DFT results

Formula; Space group; Case; Functional; Remark; Surface energy [J/m2]
ferroelectric LiNbO3; R3c; (11-20) surface, 7.6 Å film; DFT (PBE); doubtful: it includes the strain energy of another functional's geometry; 1.03